We ran SevenNet-l3i5 (machine-learned potential) on TiV3NiZn [I4/mmm] and found that its ΔEf is -0.09 eV/atom.
We ran DFT-PBEsol on Sc2MoAl3 [R-3m] and found that its mean atomic volume is 17.7 A^3/atom.
We ran DFT-PBEsol on monoclinic LiCdAlS3 [Cm, No. 8] and found that its Debye temperature ΘD from the average sound velocity is 297.1 K.
When rhombohedral Sr2RuGa [R3m, No. 160] is calculated with WC, the near-Fermi-level density of states (DOS, window half-width ≈ 0.2 eV) is 0.821 states/eV per atom and the ⟨vF⟩ is 3.613 10⁵ m/s.
We ran SevenNet-l3i5 (machine-learned potential) on NiCuAs [P4/nmm] (remark: doubtful: it relaxed to a cell whose proportions differ from the given one's by over 8%; without LO-TO splitting) and found that its top zone-centre optical mode is 260 cm⁻¹.
When orthorhombic Sr4TeSe3 [Pmmm, No. 47] is calculated with r²SCANh+SOC, the calculated minimum direct band gap is 2.769 eV.
When monoclinic Sr2HgO2Br2 [C2/m, No. 12] is calculated with MACE-MPA-0 (machine-learned potential), the bulk modulus B is 38 GPa.
When cubic ScAu2Zn [Fm-3m, No. 225] is calculated with optB88-vdW, the ΔEf is -0.67 eV/atom.